amorphous Si3N4 with surface densities of 4.3 NH2 and 4.3 NH per nm², reaction N-H* + MoO2Cl2 → N-MoO2Cl* + HCl at a full inhibitor layer of 1,2,4-triazole (bound by triazole + NH2* → C2H2N3* + NH3; 3.4 per nm²), less one molecule per cell,, 1.16 nm² supercell / optB88-vdW//r²SCAN+rVV10 (remark: not checked against measurements; its edge-sharing tetrahedra may be unusually reactive; one patch of a glass that a learned potential made; the slab has a lower form) / transition-state energy referenced to the reactants at infinite separation 0.26 eV / activation energy Ea referenced to the adsorbed state 1.69 eV / reaction energy before product desorption, relative to the separated reactants 0.11 eV / reaction energy including product desorption, relative to the separated reactants 0.41 eV
bare W(110), reaction [C2H3O2]* + Zr(NMe2)4 → NMe2* + [C2H3O2]Zr(NMe2)3* (Zr(NMe2)4 = tetrakis(dimethylamido)zirconium) at a full inhibitor layer of acetic acid (bound by AcOH → C2H3O2* + ½ H2; 7.4 per nm²), 1.48 nm² cell / r²SCAN+rVV10 (remark: not checked against measurements; from a constrained structure, not a true saddle) / transition-state energy referenced to the reactants at infinite separation 6.48 eV / activation energy Ea referenced to the adsorbed state 7.09 eV